Os on the Mg site in MgO in Fm-3m (charge +3, spin 3/2, about Oh symmetry, nucleus: Os with 6 O at 1.96 to 1.97 Å, part of the defect and with the most spin) was studied in PBEsol on HSE06 geometries (remark: transition-metal guests' couplings missed their lab check; much of the isotropic part may be the PAW potential's error; the PAW potential made test molecules' isotropic parts too large; the orbital term is left out, and may be large; the isotropic part lacks core polarization), where its ¹⁸⁹Os isotropic hyperfine coupling constant equals -208 MHz.